Relaxed structures from a DFT study of the reaction WF6* → WF5* + F* on Si-terminated tetragonal WSi2(112) precovered with 4.8 CH3 per nm²

They can include metastable forms and reference structures, such as a clean host or a free molecule. Learned potentials proposed many of the starting structures, and made any amorphous part.

A slab (C6H18Si60W24), relaxed in rev-vdW-DF2 with the first 48 atoms held:
108
Lattice="12.8777 0 0 -3.2607 9.6582 0 0 0 27.5" pbc="T T F"
Si 3.079 3.092 6
Si 9.518 3.092 6
Si -0.154 6.311 6
Si 6.285 6.311 6
Si 3.051 9.531 6
Si 9.49 9.531 6
Si 5.51 2.3 6.67
Si 11.949 2.3 6.67
Si 2.276 5.519 6.67
Si 8.715 5.519 6.67
Si -0.957 8.739 6.67
Si 5.482 8.739 6.67
W 1.479 1.485 7.322
W 7.918 1.485 7.322
W 4.685 4.705 7.322
W 11.124 4.705 7.322
W 1.451 7.924 7.322
W 7.89 7.924 7.322
Si 3.887 0.671 7.973
Si 10.326 0.671 7.973
Si 0.654 3.89 7.973
Si 7.093 3.89 7.973
Si 3.86 7.109 7.973
Si 10.299 7.109 7.973
Si 3.085 3.098 8.643
Si 9.524 3.098 8.643
Si -0.148 6.317 8.643
Si 6.29 6.317 8.643
Si 3.057 9.537 8.643
Si 9.496 9.537 8.643
W 5.493 2.283 9.294
W 11.932 2.283 9.294
W 2.26 5.503 9.294
W 8.699 5.503 9.294
W -0.973 8.722 9.294
W 5.465 8.722 9.294
Si 1.462 1.468 9.946
Si 7.901 1.468 9.946
Si 4.668 4.688 9.946
Si 11.107 4.688 9.946
Si 1.435 7.907 9.946
Si 7.874 7.907 9.946
Si 3.893 0.676 10.616
Si 10.332 0.676 10.616
Si 0.66 3.896 10.616
Si 7.099 3.896 10.616
Si 3.866 7.115 10.616
Si 10.304 7.115 10.616
W 9.525 3.097 11.245
W 6.278 6.307 11.235
W 9.507 9.553 11.24
W 3.078 3.105 11.265
W -0.144 6.312 11.262
W 3.06 9.541 11.253
Si 5.507 2.315 11.892
Si 11.947 2.299 11.87
Si 2.286 5.512 11.893
Si 8.679 5.548 11.883
Si -0.958 8.739 11.877
Si 5.508 8.708 11.886
Si 1.468 1.461 12.77
Si 7.889 1.462 12.777
Si 4.712 4.74 12.789
Si 11.082 4.685 12.766
Si 1.43 7.898 12.784
W 3.909 0.685 13.131
W 7.123 3.916 13.145
W 3.879 7.145 13.147
W 10.315 7.127 13.13
Si 7.747 7.776 13.06
W 10.351 0.691 13.16
W 0.676 3.919 13.18
Si 9.475 3.06 13.844
Si 3 9.516 13.849
Si 9.465 9.456 13.818
Si 3.07 3.074 13.851
Si -0.2 6.299 13.862
Si 11.977 2.321 14.339
Si 6.148 6.168 14.327
Si 5.561 2.332 14.517
Si 8.833 5.482 14.484
Si 2.254 5.662 14.525
Si -0.906 8.785 14.5
Si 5.446 8.826 14.483
C 5.932 5.936 16.229
C 5.489 2.206 16.421
C 9.14 5.457 16.366
C 2.141 5.583 16.428
C -0.942 8.79 16.402
C 5.438 9.136 16.364
H 8.485 0.549 16.514
H 6.179 4.905 16.512
H 10.209 5.232 16.51
H 4.898 6.157 16.523
H 4.954 1.295 16.726
H 1.225 5.062 16.741
H 2.057 0.142 16.756
H 6.508 2.184 16.838
H 4.964 3.077 16.843
H 3.009 5.043 16.838
H 8.942 6.449 16.802
H 2.144 6.604 16.845
H 6.594 6.608 16.795
H -1.666 8.066 16.802
H 0.062 8.544 16.785
H 6.433 8.934 16.791
H 8.539 4.703 16.893
H 4.684 8.538 16.896
